Calculations on an N atom (bonded to 3 C, and to Ge of the surface) of intact adsorbed NMe3 on bare (100)-oriented germanium surface with asymmetric dimers in a primitive (2×2) pattern (coverage 0.78 per nm²) with r2SCAN ΔSCF on r2SCAN+rVV10 geometries yield a binding energy E_b of the nitrogen 1s level with respect to the vacuum level of the surface without adsorbates (calibrated to one measured line) of 405.61 eV.

Calculations on an N atom (bonded to 2 C and Hf) of intact adsorbed Hf(NEt2)4 on uncovered (0001) face of ruthenium (coverage 0.63 per nm²) with PBEsol ΔSCF on r2SCAN+rVV10 geometries (remark: its lab check passed, but had no case like this; the hole is probably overscreened in this small cell; a charge-transfer final state, so the main line may lie higher) yield a N 1s binding energy (referenced to the Fermi level, calibrated to one measured line) of 397.93 eV.

Calculations on an N atom (bonded to 2 C and Hf, and to Si of the surface) of intact adsorbed HfCp(NMe2)3 on clean NiSi(010) slab (Miller indices referred to the Pnma cell with b shortest) (coverage 0.44 per nm²) with RPBE ΔSCF on r2SCAN+rVV10 geometries (remark: its lab check passed, but had no case like this; the thin slab distorts; the surface is metastable, as it has a lower form) yield a N 1s binding energy (referenced to the Fermi level, calibrated to one measured line) of 399.56 eV.

With HSE06 ΔSCF, we obtain for an added N atom (bonded to 1 Si at 1.67 Å and 2 Hf at 2.10 Å; 0.3 Å into the monoclinic HfO2 from the interface) at an O vacancy with added N (charge -1; 0.3 Å into the monoclinic HfO2 from the interface) in a stack of m-HfO2(001)/a-SiO2 heterostructure (remark: atoms' shifts narrowly missed their lab check; one small model of the interface) a core-level N 1s binding energy (from the valence band maximum of monoclinic HfO2, calibrated to one measured line) of 392.59 eV.

Calculations on an N atom (bonded to 2 H and C, and to Si of the surface) of intact adsorbed EtNH2 on bare (100)-oriented silicon surface with asymmetric dimers in a primitive (2×2) pattern (coverage 0.85 per nm²) with HSE06 ΔSCF on r2SCAN+rVV10 geometries yield a binding energy E_b of the nitrogen 1s level with respect to the vacuum level of the surface without adsorbates (calibrated to one measured line) of 406.48 eV.

Calculations on an N atom (in C6H18HfN3; bonded to 2 C and Hf) of the adsorbed product of the step Hf(NMe2)4 → Hf(NMe2)3* + NMe2* on uncovered (110) face of tantalum (coverage 0.81 per nm²) with PBEsol ΔSCF on r2SCAN+rVV10 geometries (remark: its lab check passed, but had no case like this; the product may have lower forms; the hole is probably overscreened in this small cell; a charge-transfer final state, so the main line may lie higher) yield a N 1s binding energy (referenced to the Fermi level, calibrated to one measured line) of 398.33 eV.

Calculations on an N atom (bonded to 2 C) of intact adsorbed 1,2,4-triazole on hydroxylated anatase TiO2(001) surface (4.7 terminal OH/nm²) (coverage 0.78 per nm²) with HSE06 ΔSCF on r2SCAN+rVV10 geometries (remark: the real surface's full reconstruction is left out) yield a binding energy E_b of the nitrogen 1s level with respect to the vacuum level of the surface without adsorbates (calibrated to one measured line) of 404.79 eV.

Calculations on an added N atom (bonded to 3 Hf at 2.01 to 2.09 Å; 1.0 Å into the amorphous HfO2 from the interface) at an O vacancy with added N (charge -1; 1.0 Å into the amorphous HfO2 from the interface) in a stack of amorphous HfO2 on amorphous InGa3Zn2O8 with HSE06 ΔSCF (remark: atoms' shifts narrowly missed their lab check; one small model of the interface) yield a core-level N 1s binding energy (on a scale that puts the mean O 1s line of the amorphous HfO2 at 531 eV, calibrated to one measured line of each element) of 396.14 eV.

Calculations on an N atom (in C8H20N2Si; bonded to 2 C and Si, and to Mo of the surface) of reacted SiH2(NEt2)2 (split into C8H21N2Si (on Mo) and H (on Mo)) on uncovered (110) face of molybdenum (coverage 0.65 per nm²) with RPBE ΔSCF on r2SCAN+rVV10 geometries (remark: its lab check passed, but had no case like this; other products may be lower) yield a N 1s binding energy (referenced to the Fermi level, calibrated to one measured line) of 398.78 eV.

Calculations on a surface N atom (bonded to 2 Si, and to W of the adsorbate; 0.2 Å below the adsorbate-free surface's top heavy atom; one of 3 alike) beside intact adsorbed W(NtBu)2(NMe2)2 on adsorbate-free β-Si3N4(0001) (coverage 0.67 per nm²) with PBEsol ΔSCF on r2SCAN+rVV10 geometries (remark: its lab check passed, but had no case like this; the surface is metastable, as it has a lower form; partly dissociated, with a bond stretched by over 18%) yield a binding energy E_b of the nitrogen 1s level with respect to the vacuum level of the surface without adsorbates (calibrated to one measured line) of 402.07 eV and a ΔBE(N 1s) vs. the substrate peak of -0.74 eV.

Calculations on a surface N atom (bonded to 3 Ga; accepting an H bond from N; 1.6 Å below the adsorbate-free surface's top heavy atom) beside reacted Hf(NMe2)4 (turned into C8H25HfN4 (with H from the slab, on F)) on GaN(10-10), with one F on each top Ga and one H on each top N (coverage 1.01 per nm²) with PBEsol ΔSCF on r2SCAN+rVV10 geometries (remark: its lab check passed, but had no case like this; other products may be lower) yield a binding energy E_b of the nitrogen 1s level with respect to the vacuum level of the surface without adsorbates (calibrated to one measured line) of 402.91 eV and a ΔBE(N 1s) vs. the substrate peak of -0.93 eV.

With r2SCAN ΔSCF on r2SCAN+rVV10 geometries, we obtain for an N atom (bonded to 2 C and Hf, and to Si of the surface) of intact adsorbed Hf(NEtMe)4 on α-cristobalite SiO2(101) with 4.9 F per nm² (coverage 0.61 per nm²) (remark: its lab check passed, but had no case like this) a binding energy E_b of the nitrogen 1s level with respect to the vacuum level of the surface without adsorbates (calibrated to one measured line) of 405.00 eV.